compound & symmetry & case & theory & remark & result \\
\hline
amorphous Al$_2$O$_3$ surface at a coverage of 7.2 F atoms per nm² & - & C atom (bonded to 3 H and C) of intact adsorbed EtSH, surface coverage 0.90 nm⁻² & PBEsol ΔSCF on r2SCAN+rVV10 geometries & its lab check passed, but had no case like this; one small patch, and a learned potential made the glass; the surface is metastable, as it has a lower form; a bond of the surface opens & core-level C 1s binding energy (from the vacuum level of the adsorbate-free surface, calibrated to one measured line) 291.21 eV \\
a free-standing (010) film of 6 cation layers cut from polar orthorhombic (Pca21) HfO2 & - & polar axis c, with 4 H2O taken up on each face per 26 Å² cell & PBEsol on r2SCAN+rVV10 geometries & the same calculation in r2SCAN+rVV10 missed its lab check & surface energy (mean of both faces, relative to the crystal and free H2O at 0 K) -1.1 J/m²; energy change from the bare film (per H2O taken up, negative if favorable) -1.241 eV \\
α′-Ag3In & Pm-3m & - & HSE & not checked against measurements & Fermi surface area summed over both spins 33.3 Å⁻²; mean Fermi velocity 15.2 ×10⁵ m/s; density of states at the Fermi level 0.262 states/(eV atom) \\
bare NiAl(110) & - & Cl atom (bonded to B) of intact adsorbed BCl3, coverage 1.08 per nm² & r2SCAN ΔSCF on r2SCAN+rVV10 geometries & not checked against measurements & core-level Cl 2p3/2 binding-energy shift (relative to Cl bonded to B in gaseous BCl3, after adding the adsorbate-free surface's work function) -3.26 eV; initial-state part of the Cl 2p3/2 shift (relative to Cl bonded to B in gaseous BCl3, after adding the adsorbate-free surface's work function) -0.79 eV; final-state (screening) part of the Cl 2p3/2 shift (relative to Cl bonded to B in gaseous BCl3, after adding the adsorbate-free surface's work function) -2.47 eV \\